* reaction Ir(hfac)(CO)2* + H* → Ir(CO)2* + Hhfac* on Ir(211), Hhfac: hexafluoroacetylacetone (enol), hfac: hexafluoroacetylacetonate: optB88-vdW//rev-vdW-DF2 (remark: this method puts whole depositions too far uphill) ΔE_rxn (species adsorbed separately) -0.34 eV
* RhSi in Pnma, dissolved Mo, rich limits set by the pure elements or spontaneous vacancies, ignoring other compounds: r2SCAN (remark: not checked against measurements) equilibrium interstitial diffusion activation energy Q in the Rh-rich limit, measured from its lowest-energy site 3.23 eV, equilibrium interstitial diffusion activation energy Q in the Si-rich limit, measured from its lowest-energy site 4.83 eV